{"formula": "CrB2", "sg": "R-3m", "case": "no spin", "expt.": "CrB2 (C32, P6/mmm): density 5 g/cm³", "xc": "r2SCAN meta-GGA", "mass per unit volume [g/cm³]": 5.26, "cohesive energy per atom [eV/atom]": 5.63, "D(E_F) [per eV per atom]": 0.356}
{"formula": "CdTlAs", "sg": "Pnma", "xc": "r2SCAN+rVV10", "mass per unit volume [g/cm³]": 8.66, "cohesive energy per atom [eV/atom]": 2.38}